Simulation summary

Q: What does LDA give for a neutral H-site vacancy (2-fold site) in KH3Cu2Se2O10 [C2/m] (36-site supercell)?
A: The computed largest energy gap near the Fermi level is 1.880 eV and the computed highest occupied to lowest unoccupied eigenvalue gap is 0.000 eV.

Measurements on undoped AlN (zinc blende, F-43m) find a band gap of 5.34 eV (indirect).
Task: estimate the r2SCAN+rVV10 result for Au substituting for Al in AlN [F-43m] (1 in 16).
Answer: computed largest energy gap near the Fermi level 2.725 eV and computed highest occupied to lowest unoccupied eigenvalue gap 0.000 eV

Q: What does PBEsol give for ScInAl2N4 (scandium indium aluminum nitride) [R-3m]?
A: The computed largest energy gap near the Fermi level is 1.313 eV and the computed highest occupied to lowest unoccupied eigenvalue gap is 1.313 eV.

In the lab, undoped SnZnCu2Se4 (kesterite, I-4) shows a band gap of 1.05 eV (direct, at zone centre, diffuse reflectance and transmission).
Q: What does HISS give for a Re-for-Sn substitution in kesterite SnZnCu2Se4 [I-4] (on 1 of 5 sublattice sites)?
A: The computed largest energy gap near the Fermi level is 1.173 eV, the computed highest occupied to lowest unoccupied eigenvalue gap is 1.173 eV, the M_tot per cell is 1 μB and the maximum local spin moment is 0.692 μB.